Calculated properties

formula, system, theory, remark, result
amorphous In-Zn oxide (In:Zn = 5:1), "In atom (bonded to 6 O; 2.61 Å from the defect) (the higher in coupling of 2 such) at interstitial H (charge -1; as a hydroxyl; nearest metals Zn at 2.5 Å, In at 2.6 Å, In at 2.6 Å, In at 2.7 Å and In at 3.1 Å)", LAK on r2SCAN geometries, "such values missed their lab check, which had only other elements; a learned potential made the glass; it may ionize in a larger cell; metals trap two of the electrons, and in HSE06 such forms are almost never as stable as charge +1; includes a lasting rearrangement of the glass", QCC C_Q for In-115 149 MHz
non-crystalline In–Ga–Zn oxide with [In]:[Ga]:[Zn] = 3:1:1, "In atom (bonded to 5 O at 2.01 to 2.20 Å), undefected host, quenched structure no. 5", LAK on r2SCAN geometries, "such values missed their lab check, which had only other elements; a learned potential made the glass", QCC C_Q for In-115 -199 MHz
amorphous indium gallium oxide with an atomic In:Ga ratio of 3:1, "In atom (neighbours O at 2.04, 2.15, 2.17, 2.21 and 2.27 Å; nearest metal Ga at 2.97 Å; 2.4 Å from the defect) at an O vacancy (charge +2; the missing O was bonded to 2 In and 1 Ga; nearest metals In at 2.3 Å, Ga at 2.3 Å, In at 2.4 Å, Ga at 3.2 Å and In at 3.4 Å)", LAK on r2SCAN geometries, "such values missed their lab check, which had only other elements; a learned potential made the glass; includes a lasting rearrangement of the glass", QCC C_Q for In-115 341 MHz; asymmetry parameter η of the electric field gradient tensor 0.57
amorphous indium gallium oxide with an atomic In:Ga ratio of 2:1, "In atom (bonded to 6 O; 3.21 Å from the defect) at an O vacancy holding one H (charge -1; as H on metal; the missing O was bonded to 1 In and 2 Ga; nearest metals Ga at 1.7 Å, Ga at 1.9 Å, In at 1.9 Å, In at 3.2 Å and In at 3.3 Å)", DFT (r2SCAN), "such values missed their lab check, which had only other elements; a learned potential made the glass; it may ionize in a larger cell; metals trap two of the electrons, and in HSE06 such forms are almost never as stable as charge +1", QCC C_Q for In-115 -195 MHz; asymmetry parameter η of the electric field gradient tensor 0.02